Calculated properties

HfZn₅ in Cmmm was studied in r²SCAN, where its cell volume per atom equals 15.4 Å^3/atom.
CaRhAl₄Si₂ in P4/mmm was studied in r²SCAN, where its c33 equals 182.6 GPa, its c44 equals 65.58 GPa, its ν_VRH equals 0.245, its isotropic aggregate VP equals 7.075 km/s, its transverse wave speed cT in a polycrystalline solid equals 4.113 km/s and its Debye temperature from elastic constants equals 520.7 K.
Sr₂CoZnO₂Se₂ in P3m1 (under uniaxial strain of -0.5% in the [112̄0] direction) was studied in CHGNet 0.3.0+D3(BJ) (machine-learned potential) (remark: not the ground state), where its total energy per atom referenced to zero strain equals 0.065 meV/atom and its uniaxial stress σ (positive in tension) equals -0.200 GPa.
Mo in Im-3m (+3% uniaxial strain along [001], other dimensions held) was studied in PET-MAD-S 1.6 (machine-learned potential), where its total energy per atom referenced to zero strain equals 13.10 meV/atom and its uniaxial stress σ (positive in tension) equals 8.904 GPa.
ScTiAu₂ in P4/mmm was studied in r²SCAN, where its cell volume per atom equals 18.3 Å^3/atom.
Within HISS, MgHf₂In in C2/m is found to have an electronic density of states near the Fermi level (within about 0.4 eV) of 0.627 states/eV per atom.
SrTiPt2Sn in I-4m2 was studied in rVV10 (remark: doubtful: it includes the strain energy of another functional's geometry), where its formation energy per atom equals -0.74 eV atom⁻¹.
Within GGA-PBEsol, Li₃SbS₄ (lithium thioantimonate) in P4̄3m (biaxially strained by -0.5% in the (001) plane) is found to have a cell volume per atom of 21.1 Å^3/atom.
ordered WZrS₃.₅Se₀.₅ in P3m1 was studied in DFT-LDA, where its electronic density of states near the Fermi level (within about 0.4 eV) equals 0.280 states/eV per atom.
Within rVV10, SnCdSeTe in P4mm is found to have an electronic density of states near the Fermi level (within about 0.2 eV) of 0.228 states/eV per atom and a ⟨vF⟩ of 5.639 10⁵ m/s.
Within r²SCAN+rVV10, SnS in Cmc21 (-4.5% biaxial strain in the (001) plane) is found to have a unit-cell parameter a of 3.801 Å, a b of 10.96 Å, a lattice constant c of 4.605 Å, a ρ of 5.221 g/cm^3, a mean NN distance of 2.599 Å and a shortest S nearest-neighbour distance of 2.599 Å. In the lab, unstrained SnS (herzenbergite, Pnma) shows a density of 5.197 g/cm³ (calculated from cell, X-ray).
Within MS0, Ir₂PdLi₃ in Cmmm is found to have a cell volume per atom of 12.0 Å^3/atom.
Ga₂AlB₂N₅ in R3m was studied in PET-OMat-S (machine-learned potential), where its lowest zone-center optical phonon frequency (negative if imaginary) equals 95.61 cm⁻¹.
VPt₂S₅Se in P3m1 was studied in r²SCAN+D3(BJ), where its formation energy per atom equals -0.65 eV atom⁻¹.
Within DFT-LDA, GeH₃Cl (chlorogermane) in Cmc2₁ (under an applied pressure of 6 GPa) is found to have a lowest zone-center optical phonon frequency (negative if imaginary) of 61.01 cm⁻¹.
Within GGA-PBEsol, CsMgAuTe2 in Cmme is found to have a Debye temperature from elastic constants of 115.9 K.